Calculated properties

Within LDA, TiO2:In,H (rutile, 2 In_Ti + 2 H_i in 8 f.u.) (lowest arrangement found, stress-free, space group Ima2, the ideal rutile cell's axes a ≤ b) (remark: the same calculation in r2SCAN+rVV10 missed its lab check; undoped rutile TiO2 comes out much too soft) is found to have a soft-mode frequency along a of 226 cm-1, a soft-mode frequency along b of 226 cm-1, a soft-mode frequency along c of 146 cm-1, a soft-mode share of the ionic permittivity along a of 0.56, a soft-mode share of the ionic permittivity along b of 0.56 and a soft-mode share of the ionic permittivity along c of 0.14. perovskite GdScO3 ((001) film at +1% biaxial strain, space group P21/m, pseudocubic axes a ≤ b) was studied in LDA (remark: the same calculation in r2SCAN+rVV10 missed its lab check; r2SCAN+rVV10 missed a lab check of how strain shifts anatase's soft mode), where its soft-mode frequency along a equals 172 cm-1, its soft-mode frequency along b equals 134 cm-1, its soft-mode frequency along c equals 172 cm-1, its soft-mode share of the ionic permittivity along a equals 0.30, its soft-mode share of the ionic permittivity along b equals 0.55 and its soft-mode share of the ionic permittivity along c equals 0.25. a (111) superlattice composed of the perovskites SrTiO3 and CaTiO3 (1 and 1 cation planes in turn, stress-free, space group Pmn21, pseudocubic axes a ≤ b ≤ c) was studied in LDA (remark: the same calculation in r2SCAN+rVV10 missed its lab check; the cell is polar, so this may be a frozen ferroelectric's response; omits the quantum motion that keeps real SrTiO3 non-polar), where its soft-mode frequency along a equals 102 cm-1, its soft-mode frequency along b equals 103 cm-1, its soft-mode frequency along c equals 103 cm-1, its soft-mode share of the ionic permittivity along a equals 0.91, its soft-mode share of the ionic permittivity along b equals 0.51 and its soft-mode share of the ionic permittivity along c equals 0.51. Within PBEsol, perovskite-phase BaSnO3 ((001) film at +3% biaxial strain, space group Fmmm, pseudocubic axes a ≤ b) (remark: the same calculation in r2SCAN+rVV10 missed its lab check; its symmetry isn't settled; r2SCAN+rVV10 missed a lab check of how strain shifts anatase's soft mode) is found to have a soft-mode frequency along a of 120 cm-1, a soft-mode frequency along b of 114 cm-1 and a soft-mode frequency along c of 113 cm-1. Ruddlesden-Popper Sr4Ti3O10 ((001) film at -0.5% biaxial strain, space group Cmce, the ideal Ruddlesden-Popper cell's axes a ≤ b) was studied in PBEsol (remark: the same calculation in r2SCAN+rVV10 missed its lab check; r2SCAN+rVV10 missed a lab check of how strain shifts anatase's soft mode), where its soft-mode frequency along a equals 66 cm-1, its soft-mode frequency along b equals 66 cm-1, its soft-mode frequency along c equals 178 cm-1, its soft-mode share of the ionic permittivity along a equals 0.29, its soft-mode share of the ionic permittivity along b equals 0.29 and its soft-mode share of the ionic permittivity along c equals 0.32. TiO2:Gd (rutile, 2 Gd_Ti + 1 V_O in 8 f.u.) (zero-stress geometry, most favorable configuration found, SG Imm2, directions from the ideal rutile cell, a ≤ b) was studied in PBEsol (remark: the same calculation in r2SCAN+rVV10 missed its lab check; its symmetry isn't settled; undoped rutile TiO2 comes out much too soft), where its soft-mode frequency along a equals 58 cm-1, its soft-mode frequency along b equals 58 cm-1, its soft-mode frequency along c equals 97 cm-1, its soft-mode share of the ionic permittivity along a equals 0.17, its soft-mode share of the ionic permittivity along b equals 0.17 and its soft-mode share of the ionic permittivity along c equals 0.38. Within PBEsol, Ge-doped rutile TiO2 (1 Ge replacing Ti in 8 formula units) (coherent (110) epitaxy on IrO2, film symmetry Cm, indexed on the ideal rutile cell with a ≤ b) (remark: the same calculation in r2SCAN+rVV10 missed its lab check; for one orientation of the dopants; the cell is polar, so this may be a frozen ferroelectric's response; r2SCAN+rVV10 missed a lab check of how strain shifts anatase's soft mode; undoped rutile TiO2 comes out much too soft) is found to have a soft-mode frequency along a of 113 cm-1, a soft-mode frequency along b of 113 cm-1, a soft-mode frequency along c of 65 cm-1, a soft-mode share of the ionic permittivity along a of 0.13, a soft-mode share of the ionic permittivity along b of 0.13 and a soft-mode share of the ionic permittivity along c of 0.56. Within r²SCAN+rVV10, Ga-doped CaTiO3 perovskite with 1 Ga on Ti sites and 1 interstitial hydrogen per 8 f.u. (lowest-energy config. found, stress = 0, SG P1, pseudocubic a ≤ b ≤ c) (remark: this method missed its lab check; the cell is polar, so this may be a frozen ferroelectric's response) is found to have a soft-mode frequency along a of 106 cm-1, a soft-mode frequency along b of 84 cm-1, a soft-mode frequency along c of 72 cm-1, a soft-mode share of the ionic permittivity along a of 0.15, a soft-mode share of the ionic permittivity along b of 0.23 and a soft-mode share of the ionic permittivity along c of 0.56. rutile TiO2 ((101) film strained 25% of the way to the lattice of RhO2, space group P21/c, the ideal rutile cell's axes) was studied in LDA (remark: the same calculation in r2SCAN+rVV10 missed its lab check; r2SCAN+rVV10 missed a lab check of how strain shifts anatase's soft mode; undoped rutile TiO2 comes out much too soft), where its soft-mode frequency along a equals 128 cm-1, its soft-mode frequency along b equals 138 cm-1, its soft-mode frequency along c equals 128 cm-1, its soft-mode share of the ionic permittivity along a equals 0.48, its soft-mode share of the ionic permittivity along b equals 0.96 and its soft-mode share of the ionic permittivity along c equals 0.57. Si-doped rutile TiO2 (1 Si replacing Ti in 8 formula units) ((101) layer strained to match RuO2 in plane, space group P-1, indexed on the ideal rutile cell) was studied in LDA (remark: the same calculation in r2SCAN+rVV10 missed its lab check; r2SCAN+rVV10 missed a lab check of how strain shifts anatase's soft mode; undoped rutile TiO2 comes out much too soft), where its soft-mode frequency along a equals 156 cm-1, its soft-mode frequency along b equals 156 cm-1, its soft-mode frequency along c equals 126 cm-1, its soft-mode share of the ionic permittivity along a equals 0.36, its soft-mode share of the ionic permittivity along b equals 0.26 and its soft-mode share of the ionic permittivity along c equals 0.36. a (110) superlattice composed of the perovskites SrTiO3 and LaAlO3 (P2/m phase, stress-free 2/2 cation-layer sequence, a ≤ b along the pseudocubic axes) was studied in PBEsol (remark: the same calculation in r2SCAN+rVV10 missed its lab check; omits the quantum motion that keeps real SrTiO3 non-polar), where its soft-mode frequency along a equals 139 cm-1, its soft-mode frequency along b equals 139 cm-1, its soft-mode frequency along c equals 149 cm-1, its soft-mode share of the ionic permittivity along a equals 0.10, its soft-mode share of the ionic permittivity along b equals 0.11 and its soft-mode share of the ionic permittivity along c equals 0.73. Within LDA, TiO2:Al (rutile, 2 Al_Ti + 1 V_O in 12 f.u.) (single SQS, zero stress, space group P1, ideal rutile axes with a ≤ b) (remark: the same calculation in r2SCAN+rVV10 missed its lab check; the cell is polar, so this may be a frozen ferroelectric's response; undoped rutile TiO2 comes out much too soft) is found to have a soft-mode frequency along a of 68 cm-1, a soft-mode frequency along b of 68 cm-1, a soft-mode frequency along c of 100 cm-1, a soft-mode share of the ionic permittivity along a of 0.20, a soft-mode share of the ionic permittivity along b of 0.24 and a soft-mode share of the ionic permittivity along c of 0.57. Within LDA, rutile TiO2 ((101) film strained 50% of the way to the lattice of RuO2, space group P21/c, the ideal rutile cell's axes) (remark: the same calculation in r2SCAN+rVV10 missed its lab check; r2SCAN+rVV10 missed a lab check of how strain shifts anatase's soft mode; undoped rutile TiO2 comes out much too soft) is found to have a soft-mode frequency along a of 129 cm-1, a soft-mode frequency along b of 146 cm-1, a soft-mode frequency along c of 129 cm-1, a soft-mode share of the ionic permittivity along a of 0.70, a soft-mode share of the ionic permittivity along b of 0.95 and a soft-mode share of the ionic permittivity along c of 0.37. Within r²SCAN+rVV10, a periodic (100) heterostructure of rutile-structured TiO2 and GeO2 (2 and 2 cation planes in turn, stress-free, space group Pmn21, the ideal rutile cell's axes) (remark: this method missed its lab check; undoped rutile TiO2 comes out much too soft) is found to have a soft-mode frequency along a of 270 cm-1, a soft-mode frequency along b of 236 cm-1, a soft-mode frequency along c of 112 cm-1, a soft-mode share of the ionic permittivity along a of 0.72, a soft-mode share of the ionic permittivity along b of 0.53 and a soft-mode share of the ionic permittivity along c of 0.62. a (001) superlattice of rutile TiO2 and GeO2 (2 and 1 cation planes in turn, stress-free, space group P21/c, the ideal rutile cell's axes a ≤ b) was studied in r²SCAN+rVV10 (remark: this method missed its lab check; undoped rutile TiO2 comes out much too soft), where its soft-mode frequency along a equals 129 cm-1, its soft-mode frequency along b equals 131 cm-1, its soft-mode frequency along c equals 267 cm-1, its soft-mode share of the ionic permittivity along a equals 0.21, its soft-mode share of the ionic permittivity along b equals 0.20 and its soft-mode share of the ionic permittivity along c equals 0.84. anatase TiO2 with 1 Y for Ti and 1 interstitial H in 8 formula units (lowest arrangement found, stress-free, space group P1, the ideal anatase cell's axes a ≤ b) was studied in r²SCAN+rVV10 (remark: this method missed its lab check; the cell is polar, so this may be a frozen ferroelectric's response), where its soft-mode frequency along a equals 265 cm-1, its soft-mode frequency along b equals 50 cm-1, its soft-mode frequency along c equals 274 cm-1, its soft-mode share of the ionic permittivity along a equals 0.17, its soft-mode share of the ionic permittivity along b equals 0.40 and its soft-mode share of the ionic permittivity along c equals 0.15. Within r²SCAN+rVV10, anatase-phase TiO2 with 2 Nd substituted for Ti and 1 O atom removed in a cell of 12 formula units (energetically preferred among sampled configurations, mechanically free, P1 structure, axes a ≤ b of the anatase parent cell) (remark: this method missed its lab check; the anatase cell is partly reconstructed) is found to have a soft-mode frequency along a of 73 cm-1, a soft-mode frequency along b of 280 cm-1, a soft-mode frequency along c of 276 cm-1, a soft-mode share of the ionic permittivity along a of 0.09, a soft-mode share of the ionic permittivity along b of 0.12 and a soft-mode share of the ionic permittivity along c of 0.11. perovskite SrTiO3 with 2 La for Sr and 2 Sc for Ti in 8 formula units (one quasi-random cell, stress-free, space group Cc, pseudocubic axes a ≤ b ≤ c) was studied in r²SCAN+rVV10 (remark: this method missed its lab check; the cell is polar, so this may be a frozen ferroelectric's response; omits the quantum motion that keeps real SrTiO3 non-polar), where its soft-mode frequency along a equals 144 cm-1, its soft-mode frequency along b equals 144 cm-1, its soft-mode frequency along c equals 136 cm-1, its soft-mode share of the ionic permittivity along a equals 0.18, its soft-mode share of the ionic permittivity along b equals 0.18 and its soft-mode share of the ionic permittivity along c equals 0.13. the Ba2HfO4 member of the Ruddlesden-Popper homologous series (epitaxial (001) film at -2% misfit strain, I4/mmm symmetry, axes referred to the undistorted Ruddlesden-Popper cell, a ≤ b) was studied in r²SCAN+rVV10 (remark: this method missed its lab check; r2SCAN+rVV10 missed a lab check of how strain shifts anatase's soft mode), where its soft-mode frequency along a equals 119 cm-1, its soft-mode frequency along b equals 119 cm-1, its soft-mode frequency along c equals 143 cm-1, its soft-mode share of the ionic permittivity along a equals 0.31, its soft-mode share of the ionic permittivity along b equals 0.31 and its soft-mode share of the ionic permittivity along c equals 0.32. Within r²SCAN+rVV10, rutile TiO2 with 2 Al for Ti and 1 O vacancy in 16 formula units (lowest arrangement found, (101) film clamped to the lattice of RuO2, space group P1, the ideal rutile cell's axes) (remark: this method missed its lab check; the rutile cell can't hold a distortion that may lower it; for one orientation of the dopants; the cell is polar, so this may be a frozen ferroelectric's response; r2SCAN+rVV10 missed a lab check of how strain shifts anatase's soft mode; undoped rutile TiO2 comes out much too soft) is found to have a soft-mode frequency along a of 89 cm-1, a soft-mode frequency along b of 89 cm-1, a soft-mode frequency along c of 53 cm-1, a soft-mode share of the ionic permittivity along a of 0.34, a soft-mode share of the ionic permittivity along b of 0.29 and a soft-mode share of the ionic permittivity along c of 0.64. Within PBEsol, anatase TiO2:Sc,P (1 Sc and 1 P at Ti sites, 8-formula-unit cell) (configuration: lowest energy found, stress: zero, space group: Cm, axes: ideal anatase with a ≤ b) (remark: the same calculation in r2SCAN+rVV10 missed its lab check; the cell is polar, so this may be a frozen ferroelectric's response) is found to have a soft-mode frequency along a of 243 cm-1, a soft-mode frequency along b of 290 cm-1, a soft-mode frequency along c of 224 cm-1, a soft-mode share of the ionic permittivity along a of 0.26, a soft-mode share of the ionic permittivity along b of 0.29 and a soft-mode share of the ionic permittivity along c of 0.16. Within r²SCAN+rVV10, anatase TiO2 co-doped with 1 Gd substituting for Ti and 1 interstitial H per 8 formula units (energetically preferred among sampled configurations, mechanically free, P1 structure, axes a ≤ b of the anatase parent cell) (remark: this method missed its lab check; the cell is polar, so this may be a frozen ferroelectric's response) is found to have a soft-mode frequency along a of 274 cm-1, a soft-mode frequency along b of 92 cm-1, a soft-mode frequency along c of 311 cm-1, a soft-mode share of the ionic permittivity along a of 0.23, a soft-mode share of the ionic permittivity along b of 0.44 and a soft-mode share of the ionic permittivity along c of 0.10. perovskite-phase SrTiO3 ((111) film at +3% biaxial strain, space group Cc, pseudocubic axes a ≤ b ≤ c) was studied in r²SCAN+rVV10 (remark: this method missed its lab check; the cell is polar, so this may be a frozen ferroelectric's response; r2SCAN+rVV10 missed a lab check of how strain shifts anatase's soft mode; omits the quantum motion that keeps real SrTiO3 non-polar), where its soft-mode frequency along a equals 49 cm-1, its soft-mode frequency along b equals 57 cm-1, its soft-mode frequency along c equals 57 cm-1, its soft-mode share of the ionic permittivity along a equals 0.12, its soft-mode share of the ionic permittivity along b equals 0.27 and its soft-mode share of the ionic permittivity along c equals 0.26. perovskite-phase BaZrO3 ((110) film at -2% biaxial strain, space group Imma, pseudocubic axes a ≤ b) was studied in LDA (remark: the same calculation in r2SCAN+rVV10 missed its lab check; r2SCAN+rVV10 missed a lab check of how strain shifts anatase's soft mode), where its soft-mode frequency along a equals 130 cm-1, its soft-mode frequency along b equals 130 cm-1, its soft-mode frequency along c equals 132 cm-1, its soft-mode share of the ionic permittivity along a equals 0.31, its soft-mode share of the ionic permittivity along b equals 0.36 and its soft-mode share of the ionic permittivity along c equals 0.38.